1. Au<sub>2</sub>Ga (Fm-3m, #225): PBEsol D(E) averaged from about 0.2 eV below to about 0.2 eV above E<sub>F</sub> 0.351 states/eV per atom, Fermi velocity averaged over the Fermi surface 12.63 10⁵ m/s, G<sub>VRH</sub> 9.80 GPa, modulus of elasticity (Hill average) 28.63 GPa, elastic modulus C<sub>11</sub> 126.3 GPa, elastic modulus C<sub>12</sub> 118.7 GPa